Compound, Symmetry, Theory, Result
Ga₉Sr₃Zn₂, Immm, r²SCAN, worst-axis ρ_0λ 21.8 ×10⁻¹⁶ Ω m²
CuP₂Ti, P4/nmm, r²SCAN, worst-axis ρ_0λ 33.7 ×10⁻¹⁶ Ω m²
ZrTiAl, Cmcm, r²SCAN, worst-axis ρ_0λ 39.4 ×10⁻¹⁶ Ω m²
Am₂N₄P, Pnma, r²SCAN, worst-axis ρ_0λ 79.6 ×10⁻¹⁶ Ω m²; degree of transport spin polarisation 100 %
RhRuSc₆, I4/mmm, r²SCAN, worst-axis ρ_0λ 32.5 ×10⁻¹⁶ Ω m²; degree of transport spin polarisation 55 %
AgIn₂Sr, R3m, r²SCAN, worst-axis ρ_0λ 23.7 ×10⁻¹⁶ Ω m²
CuPd₂Zn₃, P-3m1, r²SCAN, worst-axis ρ_0λ 11.1 ×10⁻¹⁶ Ω m²
C₂InNb₄Ni, P-6m2, r²SCAN, worst-axis ρ_0λ 36.6 ×10⁻¹⁶ Ω m²
Mn₃Nb₂Zr, P4/mmm, r²SCAN, worst-axis ρ_0λ 32.0 ×10⁻¹⁶ Ω m²; degree of transport spin polarisation 3 %
Al₃Rh₄Zn, Pmmm, r²SCAN, worst-axis ρ_0λ 24.8 ×10⁻¹⁶ Ω m²
SrPdGa6, P4/mmm, r²SCAN, worst-axis ρ_0λ 34.3 ×10⁻¹⁶ Ω m²
Ag₅Au₄Pt, P4/mmm, r²SCAN, worst-axis ρ_0λ 16.4 ×10⁻¹⁶ Ω m²
AgSe₅, Cc, r2SCAN+rVV10, worst-axis ρ_0λ 170 ×10⁻¹⁶ Ω m²
GaSb₂Zn, I-42d, r2SCAN+rVV10, worst-axis ρ_0λ 17.6 ×10⁻¹⁶ Ω m²
Nb₅Pd₂, I4/mmm, r²SCAN, worst-axis ρ_0λ 19.3 ×10⁻¹⁶ Ω m²
Au₃SiV₁₂, Pmmm, r²SCAN, worst-axis ρ_0λ 39.3 ×10⁻¹⁶ Ω m²
Pt₄Sc₃Zr, I4/mmm, r²SCAN, worst-axis ρ_0λ 8.62 ×10⁻¹⁶ Ω m²
FeMn₅Rh₆, Immm, r²SCAN, worst-axis ρ_0λ 34.4 ×10⁻¹⁶ Ω m²
La2Mg4NiPd, Amm2, r²SCAN, worst-axis ρ_0λ 39.6 ×10⁻¹⁶ Ω m²
CuNa₃S₈Ti₃, R-3m, r²SCAN, worst-axis ρ_0λ 387 ×10⁻¹⁶ Ω m²; degree of transport spin polarisation 98 %
Mg4Pd2GeSi, P-6m2, r²SCAN, worst-axis ρ_0λ 38.9 ×10⁻¹⁶ Ω m²
FeIrSr₂, R3m, r2SCAN+rVV10, worst-axis ρ_0λ 43.4 ×10⁻¹⁶ Ω m²
Sb₂SnZr₆, P-62m, r²SCAN, worst-axis ρ_0λ 60.0 ×10⁻¹⁶ Ω m²
CuScSe₃Tl, P2₁/m, r2SCAN+rVV10, worst-axis ρ_0λ 110 ×10⁻¹⁶ Ω m²